crystal & space group & theory & remark & undoped conductivity over relaxation time (300 K) [×10¹⁸ per Ω m s] & undoped conductivity over relaxation time (600 K) [×10¹⁸ per Ω m s] & undoped conductivity over relaxation time (900 K) [×10¹⁸ per Ω m s] \\
\hline
SnSe2 & Fd-3m & r²SCAN + spin-orbit coupling & The undoped crystal's own electrons and holes change the coefficient by 10 μV/K or more up to 10¹⁹ per cm³ at 600 K and up to 10²⁰ at 900 K, and the second set's often at heavier doping and lower temperature too. Those values, of which some even have their sign reversed, hang on the gap, and on giving electrons and holes the same relaxation time. r2SCAN usually makes a gap too narrow. HSE06 gives these bands a gap of 0.92 eV & 0.00012 & 0.087 & 0.96 \\